Calculated properties

wurtzite AlN [P63mc], Mg on Al's site next to Zr on Al's site, charge +1, spin 1/2, about Cs symmetry, nucleus: Al with 4 N at 1.87 to 1.91 Å, 1.91 Å from the atom with the most spin, mean of 2 alike by hybrid DFT (HSE06) → e²qQ/h of ²⁷Al 5.97 MHz, asymmetry of the EFG tensor 0.35, integrated spin magnetization in the atom's Voronoi volume -0.004 electrons, integrated s spin density inside the atomic PAW sphere -0.003 electrons, N$_p$↑ − N$_p$↓ in the atom's PAW sphere -0.005 electrons, d contribution to the site's PAW-sphere spin magnetisation 0.004 electrons
alpha-Al2O3 [R-3c], Y on Al's site next to Zn on Al's site, charge 0, spin 1/2, about C1 symmetry, nucleus: Al with 6 O at 1.84 to 1.98 Å, 1.87 Å from the atom with the most spin by r²SCAN on HSE06 geometries → e²qQ/h of ²⁷Al -2.22 MHz, integrated spin magnetization in the atom's Voronoi volume -0.006 electrons